Simulation summary

DFT (r2SCAN) gives ZrWAl in Imma (remark: metallic, and in good metals electrons carry most of the heat) a ratio of bulk to shear moduli (K/G) of 1.90, a longitudinal sound velocity of 5.52 km/s, a transverse sound velocity of 3.07 km/s, a vm of 3.42 km/s, a T_Debye of 389 K and an amorphous limit of the lattice thermal conductivity of 0.95 W/(m·K).
DFT (r2SCAN) predicts that MoCoGa in F-43m has a ratio of bulk to shear moduli (K/G) of 2.06, a longitudinal sound velocity of 6.22 km/s, a transverse sound velocity of 3.38 km/s, a vm of 3.77 km/s, a T_Debye of 460 K and an amorphous limit of the lattice thermal conductivity of 1.2 W/(m·K).
DFT (r2SCAN) predicts that SmPdPb in P-62m (remark: metallic, and in good metals electrons carry most of the heat) has a ratio of bulk to shear moduli (K/G) of 2.58, a longitudinal sound velocity of 3.52 km/s, a transverse sound velocity of 1.78 km/s, a vm of 2.00 km/s, a T_Debye of 208 K and an amorphous limit of the lattice thermal conductivity of 0.48 W/(m·K).
DFT (r2SCAN) gives TaRuB in Pbam (remark: metallic, and in good metals electrons carry most of the heat) a ratio of bulk to shear moduli (K/G) of 2.27, a longitudinal sound velocity of 6.01 km/s, a transverse sound velocity of 3.16 km/s, a vm of 3.54 km/s, a T_Debye of 459 K and an amorphous limit of the lattice thermal conductivity of 1.3 W/(m·K).